Simulation summary

With r2SCAN on HSE06 geometries, we obtain for a Nb(Hf)-La(Hf) pair in baddeleyite-type hafnium(IV) oxide (charge -1, spin 1/2, about C1 symmetry, nucleus: O with 3 Hf at 2.07 to 2.32 Å, 1 Nb at 2.27 Å and 1 O at 2.37 Å, 2.27 Å from the atom with the most spin) (remark: the sign means little, as η is near 1) an electric quadrupole interaction constant eQV_zz/h of O-17 of 1.29 MHz.
Calculations on S(O) in sapphire (aluminum(III) oxide) (charge +1, spin 1/2, about C2 symmetry, nucleus: O with 4 Al at 1.83 to 1.98 Å, 2.91 Å from the atom with the most spin, mean of 2 alike) with PBEsol on HSE06 geometries (remark: this charge is never the stable one; the sign means little, as η is near 1) yield an electric quadrupole interaction constant eQV_zz/h of O-17 of 2.29 MHz.